DFT results

With HSE06 on r2SCAN geometries, we obtain for an In atom (bonded to 6 O at 2.10 to 2.43 Å) (the lower in coupling of 2 such) in InGaZnO4 in the amorphous state (sample 6, generated by quenching, no defect introduced) (remark: such values missed their lab check, which had only other elements; a learned potential made the glass) a C_Q(¹¹⁵In) of -176 MHz.